First-principles data

N_O near the SiO<sub>2</sub>/Si<sub>3</sub>N<sub>4</sub> interface, 0.3 Å into the amorphous Si3N4 from interface 2, at a site bonded to 2 Si
functional: TASK
remark: one site in one model; shallow levels aren't counted
stable charge with the Fermi level at the VBM of amorphous Si3N4: 0.00 e
stable charge with the Fermi level at the CBM of amorphous Si3N4: -1 e